the reaction Ru(C2H5)Cp(CO)2* → RuCp(CO)2* + C2H5* on Ru(10-15) precovered with 8.9 O per nm² (slab area 1.69 × 10⁻¹⁴ cm² per cell) was studied in optB88-vdW//rev-vdW-DF2 (remark: the same calculation in rev-vdW-DF2 missed its lab check on clean surfaces' barriers; the layer has a lower arrangement that the search missed; the program warned about an electronic state; the layer rearranges into a higher form than its reference, and a lower one may exist; the search may have missed a lower arrangement of the layer), where its E_TS − E(gas-phase reactant) equals -0.92 eV.